DFT results

## IrMnO₄ (C2/m)
rVV10 results
shortest Ir nearest-neighbor distance: 2.027 Å

## IrTi₅ (C2/m)
r2SCAN meta-GGA results
shortest Ir nearest-neighbor distance: 2.629 Å

## CaIr2In2 (P21/m)
DFT (PBEsol) results
shortest Ir nearest-neighbor distance: 2.502 Å